DFT results

free-standing InSe monolayer with an Hf adatom was studied in rev-vdW-DF2 (remark: the same atoms are lower as another defect; not checked against measurements), where its formation energy when neutral (from hcp Hf) equals 1.76 eV.